Calculated properties

Within PBEsol, CrRh5 in P4/mmm, No. 123 (uniaxial strain ∥ [100]: +2.4%, transverse dimensions constant) is found to have a D(E) averaged from about 0.2 eV below to about 0.2 eV above EF of 1.181 states/eV per atom, an E(ε) − E(0) of 11.97 meV atom⁻¹ and a uniaxial normal stress (compression negative) of 11.86 GPa.